Calculated properties

Formula; Space group; System; Method; Remark; Result
wurtzite AlN with 16.7% La on the cation sublattice, the La atoms occupying only every other basal plane; -; Al40La8N48 cell at its equilibrium lattice parameters; r2SCAN+rVV10; -; "ρ 4.163 g/cm3; effective polar phonon frequency for E ⊥ c 517 cm⁻¹; ω_eff,∥ of the polar phonons (∥ c) 517 cm⁻¹"
wurtzite Al0.75Sc0.25N with La on 4.17% of the cation sites; -; stress-free, one quasi-random Al34Sc12La2N48 cell; r2SCAN+rVV10; -; "ρ 3.592 g/cm3; effective polar phonon frequency for E ⊥ c 585 cm⁻¹; ω_eff,∥ of the polar phonons (∥ c) 486 cm⁻¹"
t-phase Hf0.5Zr0.5O2 (space group P42/nmc) with 12.5 cation% Al and 6.25 cation% W; -; no applied stress, one SQS realization with cell contents Hf13Zr13Al4W2O64; r2SCAN+rVV10; the tetragonal cell is distorted, and is tetragonal only on average; "ρ 7.879 g/cm3; effective frequency of the polar phonons 260 cm⁻¹"
tetragonal (P42/nmc) Hf0.5Zr0.5O2 co-doped with Al on 6.25% and Y on 6.25% of the cation sites, with compensating vacancies on 3.12% of the O sites; -; no applied stress, one SQS realization with cell contents Hf14Zr14Al2Y2O62; r2SCAN+rVV10; the tetragonal cell is distorted, and is tetragonal only on average; "ρ 7.770 g/cm3; effective frequency of the polar phonons 271 cm⁻¹"
Ti-doped tetragonal Hf0.5Zr0.5O2 (P42/nmc) with 9.38% of the cation sites substituted; -; no applied stress, one SQS realization with cell contents Zr15Hf14Ti3O64; r2SCAN+rVV10; the tetragonal cell is distorted, and is tetragonal only on average; "ρ 7.840 g/cm3; effective frequency of the polar phonons 214 cm⁻¹"
OsAl; Pm-3m; randomly distributed Al_Os substitutional defects, 6.1 defects per 100 lattice sites, i.e. 12% of the Os sublattice; GGA-PBEsol; -; "mass density 12.0 g/cm3; volume change relative to the perfect crystal with the same number of lattice sites (uncertainty at least 0.5 percentage points) 1.5 %"
Ni2Al3; P-3m1; random distribution of aluminum vacancies, 6.0 defects per 100 lattice sites, i.e. 10% of the Al sublattice; GGA-PBEsol; -; "mass density 4.80 g/cm3; volume change relative to the perfect crystal with the same number of lattice sites (uncertainty at least 0.5 percentage points) -2.1 %"
Hf0.5Zr0.5O2 with the monoclinic P21/c structure and 6.25% cationic substitution by Ge; -; in-plane cell vectors of the polar phase's (001) plane scaled by -3% biaxial strain, own orientation of lowest energy, one special quasi-random Hf15Zr15Ge2O64 cell; r2SCAN+rVV10; -; "ρ 8.116 g/cm3; effective frequency of the polar phonons 363 cm⁻¹"
Hf0.5Zr0.5O2 (polar orthorhombic Pca2₁) doped with Be on 3.12% of the cation sublattice and charge-balanced by vacancies on 1.56% of O sites; -; (111)-oriented film at 0% biaxial strain, single Zr16Hf15BeO63 special quasirandom structure; r2SCAN+rVV10; -; "ρ 7.964 g/cm3; effective frequency of the polar phonons 309 cm⁻¹"
wz-Al0.67Sc0.33N with a cation-site Ga concentration of 50%; -; no applied stress, one SQS realization with cell contents Ga24Sc16Al8N48; r2SCAN+rVV10; -; "ρ 4.709 g/cm3; effective polar phonon frequency for E ⊥ c 557 cm⁻¹; ω_eff,∥ of the polar phonons (∥ c) 477 cm⁻¹"
ZrO2 (polar orthorhombic Pca2₁) doped with Mg on 3.12% of the cation sublattice and charge-balanced by vacancies on 1.56% of O sites; -; (111)-oriented film at +3% biaxial strain, single Zr31MgO63 special quasirandom structure; r2SCAN+rVV10; the polar phase is strongly distorted; "ρ 5.734 g/cm3; effective frequency of the polar phonons 249 cm⁻¹"
polar orthorhombic (Pca21) HfO2 with Mg on 3.12% of the cation sites and compensating vacancies on 1.56% of the O sites; -; (001) film at -3% biaxial strain, one quasi-random Hf31MgO63 cell; r2SCAN+rVV10; -; "ρ 10.720 g/cm3; effective frequency of the polar phonons 333 cm⁻¹"
W(C2H4)2(CO)4 in the solid state; -; molecular crystal, space group Aea2, 2 formula units per primitive cell; rev-vdW-DF2; -; "mass density 2.402 g/cm3; shortest lattice parameter 6.304 Å; length of the second-longest crystallographic axis 12.408 Å; length of the longest crystallographic axis 12.447 Å; lowest zone-center optical phonon frequency 18 cm⁻¹"
wurtzite AlN with Zn on 16.7% of the cation sites and Ta on 8.33% of the cation sites; -; stress-free, one quasi-random Al36Zn8Ta4N48 cell; r2SCAN+rVV10; -; "ρ 4.587 g/cm3; effective polar phonon frequency for E ⊥ c 617 cm⁻¹; ω_eff,∥ of the polar phonons (∥ c) 565 cm⁻¹"
tetragonal (P42/nmc) Hf0.25Zr0.75O2 with Ge on 6.25% of the cation sites; -; stress-free, one quasi-random Zr23Hf7Ge2O64 cell; r2SCAN+rVV10; -; ρ 7.030 g/cm3
AlN (wurtzite); -; (0001) film, εxx = εyy = +3%; r2SCAN+rVV10; -; "ρ 3.151 g/cm3; effective polar phonon frequency for E ⊥ c 629 cm⁻¹; ω_eff,∥ of the polar phonons (∥ c) 587 cm⁻¹"
Ce-doped tetragonal ZrO2 (P42/nmc) with 37.5% of the cation sites substituted; -; no applied stress, one SQS realization with cell contents Zr20Ce12O64; r2SCAN+rVV10; -; "ρ 6.532 g/cm3; effective frequency of the polar phonons 214 cm⁻¹"
amorphous Ti47N33O20 (a-Ti47N33O20); -; non-spin-polarized; r²SCAN; "not checked against measurements; a learned potential made the glass"; "ρ 4.66 g/cm3; density of states at the Fermi level 0.39 states/(eV atom)"
polar orthorhombic (Pca21) ZrO2 with La on 6.25% of the cation sites and Ta on 6.25% of the cation sites; -; no applied stress, one SQS realization with cell contents Zr28La2Ta2O64; r2SCAN+rVV10; -; "ρ 6.349 g/cm3; effective frequency of the polar phonons 290 cm⁻¹"
wurtzite GaN alloyed with Mg and Zr at 16.7% and 16.7% of the cation sites, respectively; -; (0001)-oriented film at +2% biaxial strain, single Ga32Mg8Zr8N48 special quasirandom structure; r2SCAN+rVV10; -; "ρ 5.325 g/cm3; effective polar phonon frequency for E ⊥ c 505 cm⁻¹; ω_eff,∥ of the polar phonons (∥ c) 416 cm⁻¹"
monoclinic (P21/c) Hf0.5Zr0.5O2 with Sc on 3.12% of the cation sites and P on 3.12% of the cation sites; -; stress-free, one quasi-random Hf15Zr15ScPO64 cell; r2SCAN+rVV10; -; "ρ 7.680 g/cm3; effective frequency of the polar phonons 345 cm⁻¹"
monoclinic (P21/c) Hf0.5Zr0.5O2 with Yb on 12.5% of the cation sites and compensating vacancies on 3.12% of the O sites; -; stress-free, one quasi-random Hf14Zr14Yb4O62 cell; r2SCAN+rVV10; -; "ρ 8.029 g/cm3; effective frequency of the polar phonons 344 cm⁻¹"
polar orthorhombic (Pca21) ZrO2 with Ga on 6.25% of the cation sites and compensating vacancies on 1.56% of the O sites; -; (001) film at -1% biaxial strain, one quasi-random Zr30Ga2O63 cell; r2SCAN+rVV10; -; "ρ 6.059 g/cm3; effective frequency of the polar phonons 287 cm⁻¹"
samarium-doped tetragonal Hf0.5Zr0.5O2 (space group P42/nmc) with Sm on 12.5% of its cation sites and compensating vacancies on 3.12% of its O sites; -; no applied stress, one SQS realization with cell contents Hf14Zr14Sm4O62; r2SCAN+rVV10; "the tetragonal cell is distorted, and is tetragonal only on average; nearer to cubic than to tetragonal"; "ρ 8.196 g/cm3; effective frequency of the polar phonons 252 cm⁻¹"
Hf0.5Zr0.5O2:Ca (3.12 cat%) in the monoclinic P21/c phase with compensating V_O on 1.56% of sites; -; in-plane cell vectors of the polar phase's (111) plane scaled by -1% biaxial strain, own orientation of lowest energy, one special quasi-random Zr16Hf15CaO63 cell; r2SCAN+rVV10; the monoclinic phase is strongly distorted; "ρ 7.712 g/cm3; effective frequency of the polar phonons 287 cm⁻¹"
vanadium trialuminide; I4/mmm; disorder due to antisite defects, tetragonal D022, degree of long-range order 0.75 on a scale from 0 for random to 1 for ordered; GGA-PBEsol; -; "mass density 3.74 g/cm3; volume change relative to the perfect crystal with the same number of lattice sites (uncertainty at least 0.5 percentage points) 1.5 %"
IrAl; Pm-3m; disorder due to antisite defects, LRO parameter 0.75, ordered = 1, random = 0; GGA-PBEsol; a cell changed shape, which a film might not allow; "mass density 13.2 g/cm3; volume change relative to the perfect crystal with the same number of lattice sites (uncertainty at least 0.5 percentage points) 3.0 %"
wz-GaN with a cation-site Y concentration of 33.3%; -; (0001)-oriented film at -3% biaxial strain, single Ga32Y16N48 special quasirandom structure; r2SCAN+rVV10; -; "ρ 5.818 g/cm3; effective polar phonon frequency for E ⊥ c 487 cm⁻¹; ω_eff,∥ of the polar phonons (∥ c) 447 cm⁻¹"
tantalum mononitride; Fm-3m; random distribution of tantalum vacancies, 12.0 defects per 100 lattice sites, i.e. 24% of the Ta sublattice; GGA-PBEsol; the perfect host distorts too; "mass density 12.5 g/cm3; volume change relative to the perfect crystal with the same number of lattice sites (uncertainty at least 0.5 percentage points) -4.1 %"
lanthanum-doped tetragonal HfO2 (space group P42/nmc) with La on 12.5% of its cation sites and compensating vacancies on 3.12% of its O sites; -; no applied stress, one SQS realization with cell contents Hf28La4O62; r2SCAN+rVV10; "the tetragonal cell is distorted, and is tetragonal only on average; nearer to cubic than to tetragonal"; "ρ 9.925 g/cm3; effective frequency of the polar phonons 226 cm⁻¹"
P21/c monoclinic ZrO2 with 6.25% La and 6.25% Gd cation-site substitution and 3.12% compensating O-site vacancies; -; no applied stress, one SQS realization with cell contents Zr28La2Gd2O62; r2SCAN+rVV10; -; "ρ 5.975 g/cm3; effective frequency of the polar phonons 323 cm⁻¹"
Hf0.5Zr0.5O2 (polar orthorhombic Pca2₁) doped with Y on 12.5% of the cation sublattice and charge-balanced by vacancies on 3.12% of O sites; -; no applied stress, one SQS realization with cell contents Hf14Zr14Y4O62; r2SCAN+rVV10; -; "ρ 7.773 g/cm3; effective frequency of the polar phonons 286 cm⁻¹"